Computed values

beta-Si3N4 (0001) surface, 6.0 NH2/nm² + 6.0 NH/nm², reaction N-H* + VCl4 → N-VCl3* + HCl (first ligand exchange), 1.50 nm² simulation cell by r2SCAN+rVV10 → Bader charge of the reacting N atom at the transition state -1.59 e, Bader charge of the reacting H atom at the transition state 0.39 e, Bader charge of the reacting V atom at the transition state 1.88 e, Bader charge of the reacting Cl atom at the transition state -0.49 e